{"compound": "transition state of the gas-phase protolysis NbCp(CO)4 + HCOOH → Nb(HCOO)(CO)4 + CpH", "system": "singlet path", "method": "ωB97X-D3(BJ)", "r(Nb–C) for the bond being broken [Å]": 2.50, "breaking-bond Nb-C MBO": 1.02, "r(H–O) for the bond being broken [Å]": 1.29, "breaking-bond H-O MBO": 0.38, "distance between the Nb and O atoms of the bond being made [Å]": 2.35, "Mayer bond order of the incipient Nb···O bond": 0.35}
{"compound": "the gas-phase insertion Nb(CH3)3Cl2 + SiF2 → Nb(SiF2CH3)(CH3)2Cl2", "method": "ωB97X-D3(BJ)", "bond length r(Nb–C) (reactant 1, reacting bond) [Å]": 2.13, "MBO of the reacting Nb–C bond in reactant 1": 1.13, "atomic charge of Nb in the first reactant from Hirshfeld population analysis [e]": 0.79}